Simulation summary

Q: What does r2SCAN (our DFT code, unrelaxed, k points: 4) give for B substituting for Si in plane 2 (site 1, 4 Si neighbors) at the a-Ti₀.₅₀Si₀.₅₀/Si interface, sample 26?
A: The ΔE_seg (bulk reference) is -0.68 eV and the change in n-type Schottky barrier height is 0.177 eV.

Q: What does r2SCAN (our DFT code, on VASP's structure) give for the P dopant occupying the Ge position surrounded by 6 Ti and 2 Si within amorphous Ti₀.₅₀(Si,Ge)0.50 in contact with Si₀.₅Ge₀.₅ (site 11 of sample 10)?
A: The ΔE_seg (bulk reference) is -1.47 eV and the change in n-type Schottky barrier height is -0.012 eV.

Q: What does HSE06 + spin-orbit coupling give for P for Si in plane 3 (site 1, with 4 Si as neighbours) at a contact of amorphous Co0.50Si0.50 on Si, sample 2?
A: The ΔE_seg (bulk reference) is -0.98 eV and the change in n-type Schottky barrier height is -0.760 eV.

Task: estimate the r2SCAN (our DFT code, on VASP's structure) result for Al substituting for Si in plane 3 (site 1, 4 Si neighbors) at the a-Ti₀.₅₀Si₀.₅₀/Si interface, sample 2.
Answer: ΔE_seg (bulk reference) -1.07 eV and change in n-type Schottky barrier height 0.250 eV

Task: estimate the HSE06 (our DFT code, unrelaxed) result for As_Ge in the amorphous layer of the a-Ti₀.₅₀(Si,Ge)0.50/Si₀.₅Ge₀.₅ contact (sample 11, site 3, neighbors: 1 Ti + 3 Ge).
Answer: ΔE_seg (bulk reference) -1.12 eV and change in n-type Schottky barrier height -0.01 eV

Task: estimate the r2SCAN (VASP, unrelaxed, k points: 2) result for P_Ge at the a-Ni₀.₅₀(Si,Ge)0.50/Si₀.₅Ge₀.₅ interface (layer 1, site 3, neighbors: 1 Ni + 1 Ge + 2 Si, sample 2).
Answer: ΔE_seg (bulk reference) -0.85 eV and change in n-type Schottky barrier height -0.249 eV

Q: What does HSE06 (VASP, unrelaxed, k points: 2) give for the Ga dopant occupying the Ge position surrounded by 7 Ti and 2 Si within amorphous Ti₀.₆₂(Si,Ge)0.38 in contact with Si₀.₅Ge₀.₅ (site 6 of sample 4)?
A: The ΔE_seg (bulk reference) is -0.44 eV and the change in n-type Schottky barrier height is 0.000 eV.

Q: What does r2SCAN (our DFT code, on VASP's structure) give for P in a void of the film (site 3, with 4 Ti and 4 Si as neighbours) at a contact of amorphous Ti0.50Si0.50 on Si, sample 17?
A: The ΔE_seg (bulk reference) is -0.75 eV and the change in n-type Schottky barrier height is 0.01 eV.

Task: estimate the r2SCAN (VASP, unrelaxed, cutoff ev: 450, datasets: semicore, spin orbit: False) result for Sb_Ge in the amorphous layer of the a-Ti₀.₃₃(Si,Ge)0.67/Si₀.₅Ge₀.₅ contact (sample 2, site 1, neighbors: 1 Ti + 4 Ge).
Answer: ΔE_seg (bulk reference) -1.19 eV and change in n-type Schottky barrier height -0.209 eV

Task: estimate the HSE06 + spin-orbit coupling result for a substitutional antimony impurity at the amorphous-Ni₀.₅₀Si₀.₅₀-on-Si contact (sample 4, atomic plane 1, Si site 1, first shell of 1 Ni and 3 Si).
Answer: ΔE_seg (bulk reference) -1.16 eV and change in n-type Schottky barrier height -0.303 eV

Task: estimate the HSE06 + spin-orbit coupling result for the B_Si point defect in layer 1 of Si₀.₅Ge₀.₅/a-Ti₀.₃₃(Si,Ge)0.67 interface sample 4 (site 3, coordination environment: 2 Ti, 2 Ge, 2 Si).
Answer: ΔE_seg (bulk reference) -0.59 eV and change in n-type Schottky barrier height 0.098 eV

Q: What does HSE06 (VASP, unrelaxed, k points: 2) give for the S-for-Ge substitution on the amorphous side of the Ti₀.₅₀(Si,Ge)0.50/Si₀.₅Ge₀.₅ junction (sample 4, site 9, local environment: 5 Ti, 1 Ge, 2 Si)?
A: The ΔE_seg (bulk reference) is -2.15 eV and the change in n-type Schottky barrier height is 0.001 eV.

Task: estimate the HSE06 (VASP, unrelaxed, k points: 4) result for As substituting for Si in plane 1 (site 1, 4 Si neighbors) at the a-Pt₀.₅₀Si₀.₅₀/Si interface, sample 1.
Answer: ΔE_seg (bulk reference) -0.98 eV and change in n-type Schottky barrier height -0.399 eV

Task: estimate the HSE06 + spin-orbit coupling result for In substituting for Ge in plane 4 (site 3, 2 Ge and 2 Si neighbors) at the a-Ti₀.₅₀(Si,Ge)0.50/Si₀.₅Ge₀.₅ interface, sample 10.
Answer: ΔE_seg (bulk reference) -0.37 eV and change in n-type Schottky barrier height 0.547 eV

Q: What does HSE06 + spin-orbit coupling give for As for Si in the film (site 10, with 4 Ti and 4 Si as neighbours) at a contact of amorphous Ti0.50Si0.50 on Si, sample 6?
A: The ΔE_seg (bulk reference) is -0.57 eV and the change in n-type Schottky barrier height is -0.03 eV.

Q: What does HSE06 + spin-orbit coupling give for Ga for Si in plane 3 (site 4, with 4 Si as neighbours) at a contact of amorphous Ti0.33Si0.67 on Si, sample 2?
A: The ΔE_seg (bulk reference) is -0.86 eV and the change in n-type Schottky barrier height is 0.533 eV.

Q: What does r2SCAN (VASP, relaxed, k points: 4) give for Al substituting for Ge in plane 5 (site 3, 1 Ge and 3 Si neighbors) at the a-Ti₀.₅₀(Si,Ge)0.50/Si₀.₅Ge₀.₅ interface, sample 4?
A: The ΔE_seg (bulk reference) is -0.23 eV, the change in n-type Schottky barrier height is 0.730 eV and the V_doped − V_undoped is -0.560 Å3.

Q: What does HSE06 + spin-orbit coupling give for Se substituting for Si in atomic plane 3 of the interface between amorphous Ti₀.₅₀(Si,Ge)0.50 and Si₀.₅Ge₀.₅ (site 2, coordinated by 1 Ge and 3 Si, sample 13)?
A: The ΔE_seg (bulk reference) is -1.78 eV and the change in n-type Schottky barrier height is -0.640 eV.

Task: estimate the r2SCAN (our DFT code, on VASP's structure, spin orbit: False) result for a substitutional tin impurity at the amorphous-Mo₀.₃₃Si₀.₆₇-on-Si contact (sample 2, atomic plane 1, Si site 1, first shell of 1 Mo and 4 Si).
Answer: ΔE_seg (bulk reference) -0.2 eV and change in n-type Schottky barrier height 0.043 eV